Simulation summary

* the gas-phase ligand exchange Mo(CH2CHCH2)Cp(CO)2 + Al(CH3)2Cl → MoCpCl(CO)2 + Al(CH2CHCH2)(CH3)2: ωB97X-D3(BJ) internuclear separation of the reacting Mo–C bond in the first reactant 2.20 angstrom, Mayer bond index for the Mo-C bond that reacts in the first reactant 1.98, Mo Hirshfeld charge (first reactant) 0.38 e, length of the aluminum–chlorine bond that reacts in the second reactant 2.11 angstrom, Mayer bond order of the reacting Al-Cl bond in the second reactant 1.14, Hirshfeld charge at the Al center of the second reactant 0.58 e
* the gas-phase ligand exchange MoHCp(CO)3 + Zn(C2H5)2 → Mo(C2H5)Cp(CO)3 + ZnH(C2H5): ωB97X-D3(BJ) d(Mo–C) of the new bond in the first product 2.31 angstrom, Mayer bond index for the Mo-C bond formed in the first product 0.93, Hirshfeld charge of Mo in the first product 0.34 e, new Zn–H bond length in the second product 1.54 angstrom, BO_Mayer(Zn–H) of the new bond in product 2 0.94, Hirshfeld charge on Zn in the second product 0.41 e
* transition state of the gas-phase protolysis MoH2(EtCp)2 + HCOOH → MoH2(EtCp)(HCOO) + EtCpH, singlet path; EtCpH: 1-ethylcyclopentadiene: ωB97X-D3(BJ) length of the Mo-C bond being cleaved 2.20 angstrom, Mayer bond order of the breaking Mo–C bond 2.40, length of the H-O bond being cleaved 1.96 angstrom, Mayer bond order of the breaking H–O bond 0.00, Mo···O separation in the nascent bond 2.97 angstrom, BO_Mayer(Mo–O) of the forming bond 0.16